{"compound": "Zr3NiGe2Si2", "space_group": "Pmm2", "system": "at 10 GPa", "method": "DFT (PBEsol)", "density of electronic states g(E) within roughly 0.2 eV on either side of the Fermi level [states/eV per atom]": 0.381}
{"compound": "Pb₂SnZnS₄", "space_group": "Pm", "system": "pressurized to 8 GPa", "method": "HSE06 hybrid DFT", "maximum first-shell bond length around lead [Å]": 3.329, "volumetric strain [%]": -20.02}
{"compound": "TiSi₃NbC₅", "space_group": "P3m1", "system": "-0.5% strain applied along the [0001] axis", "method": "r2SCAN meta-GGA", "density of electronic states g(E) within roughly 0.2 eV on either side of the Fermi level [states/eV per atom]": 0.298, "energy relative to the unstrained structure [meV/atom]": 0.364, "uniaxial stress (+ tensile, − compressive) [GPa]": -1.713}
{"compound": "FePt2Ga", "space_group": "I4/mmm", "system": "+2% uniaxial strain along [001]", "method": "DFT (PBEsol)", "unit-cell parameter a [Å]": 3.874, "c [Å]": 7.473, "D_calc [g/cm3]": 15.27, "mean NN distance [Å]": 2.691, "shortest center-to-vertex distance in the Pt coordination polyhedron [Å]": 2.691, "maximum first-shell bond length around platinum [Å]": 2.739}
{"compound": "PuNTe", "space_group": "P4/nmm", "system": "(001) in-plane biaxial strain of +3%, no out-of-plane cell relaxation", "method": "HSE12", "theoretical E_gap [eV]": 0.00}
{"compound": "Pd₅AuC₂", "space_group": "C2", "system": "cell parameters taken from NiPd₅C₂", "method": "HSE03", "density of electronic states g(E) within roughly 0.2 eV on either side of the Fermi level [states/eV per atom]": 0.255}
{"compound": "4H-zinc sulfide", "system": "-3% axial strain along [11̄00] at fixed cross-section", "method": "HSE06 hybrid DFT", "theoretical E_gap [eV]": 3.35, "measured": "unstrained ZnS (4H, P63mc): band gap = 3.85 eV"}
{"compound": "LaCoAl₂", "space_group": "Cmcm", "method": "DFT (PBE)", "volume [Å3/atom]": 19.7}